Computed values

Within band alignment (HSE06, as a correction to r2SCAN+rVV10), a (0001)-oriented surface of LiBiMgCl6 in #146 (against: GaAs) is found to have a ΔEc relative to GaAs (HSE06) of 0.22 eV, a valence-band discontinuity ΔEv seen by holes from GaAs (HSE06 hybrid functional) of 2.98 eV and a minimum band offset relative to GaAs (HSE06) of 0.22 eV.